First-principles data

compound, space group, case, theory, average outward breathing displacement of the defect's nearest neighbours [Å], largest displacement of a host atom [Å]
Ca₉In₃N₂, P3̄m1, "neutral In monovacancy (site 2 of 2), 28-atom supercell", DFT-r2SCAN, 0.034, 0.084
ordered Sn₀.₇₅Ge₀.₂₅O₂, Cm, "neutral Sn monovacancy (site 2 of 3), 36-atom supercell", DFT-r2SCAN, 0.072, 0.229